DFT results

[TPSS] rhombohedral Al2In4P3SbAs2 in R3 (remark: doubtful: it includes the strain energy of another functional's geometry): alloy formation enthalpy from the R3 parent compounds In4Al2P3As3 and In4Al2P3Sb3 = 5.359 meV per atom